Simulation summary

Crystal  Symmetry  System  Theory  Remark  Result
(110)-oriented SnSeS surface  No. 74  8.0 Å thick film  r2SCAN meta-GGA  -  electron affinity (EA) 5.05 eV
Ga2Al3P2As3  Imm2  -  DFT (PBE)  -  cell volume per atom 22.5 Å³/atom
Hf2ZrSe4Te2  P3m1  -  DFT-LDA  -  electronic DOS in a window of about ±0.4 eV centered on the Fermi energy 0.206 states/eV per atom
HfNb2C3  No. 71  -  DFT (PBEsol)  -  ΔE_f -0.79 eV per atom
Ga2AlP2As  No. 8  -  SevenNet-0 (machine-learned potential)  -  ΔE_f -0.48 eV per atom
Rh2CoNiTi2Al2  No. 65  -  PET-OMat-S (machine-learned potential)  -  S-wave velocity of the polycrystalline material 2.877 km/s; Θ_D (elastic) 403.2 K
LiVO3  No. 15  -  DFT (PBE)  -  cell volume per atom 16.0 Å³/atom
(100)-oriented Ni2AlSb surface  No. 31  3.9 Å thick film  DFT (PBE)  -  mean NN distance 2.401 Å; film thickness measured between the outermost atomic centers 2.660 Å; min. internuclear distance 2.345 Å
Pb4SeS3  No. 221  -  DFT (PBEsol)  -  density 7.889 g/cm^3; mean NN distance 2.978 Å; lattice parameter a 5.956 Å; mean S–neighbor distance (6 nearest neighbors) 2.978 Å; mean Se–neighbor distance (6 nearest neighbors) 2.978 Å
MoSeTe  No. 164  nanosheet, 1-layer-thick film  r2SCAN meta-GGA  doubtful  electron affinity (EA) 3.56 eV
SnGeSb2Se2Te3  No. 8  -  DFT-LDA  doubtful: the cell and its end members may not have kept one structure  mixing energy relative to Ge2Sb2Se2Te3 and Sn2Sb2Se2Te3 in the Cm structure -7.404 meV per atom
BiSbS3  No. 8  -  PET-OMAD-S+D3(BJ) (machine-learned potential)  doubtful: the cell and its end members may not have kept one structure  mixing energy relative to Sb2S3 and Bi2S3 in the C2/m structure 3.397 meV per atom